Simulation summary

| Compound | Symmetry | Case | Theory | Remark | Highest optical phonon frequency at Γ [cm⁻¹] |
|---|---|---|---|---|---|
| Al₂SiTe | No. 122 | strained +0.75% in shear between [001] and [100] | HSE | without LO-TO splitting | 475 |
| BaMgOPo | No. 186 | - | HSE | without LO-TO splitting | 636 |
| TaNbCuAl₃ | No. 160 | - | vdW-DF3-opt2 | without LO-TO splitting | 540 |
| ScAlCO | No. 186 | - | r²SCAN | without LO-TO splitting | 833 |
| Ba₂ScAuO₆ | No. 225 | - | PET-MAD-S 1.6+D3(BJ) (machine-learned potential) | without LO-TO splitting | 692 |
| TaNi₆Sn | No. 123 | under biaxial strain of +2% in the (110) plane | PET-OMat-S (machine-learned potential) | without LO-TO splitting | 242 |
| Ru₃As₂ | No. 164 | lattice parameters set to Ru₃P₂ values | MACE-MPA-0 (machine-learned potential) | without LO-TO splitting | 345 |
| BaCaSi | No. 62 | - | PET-OMAD-S (machine-learned potential) | without LO-TO splitting | 222 |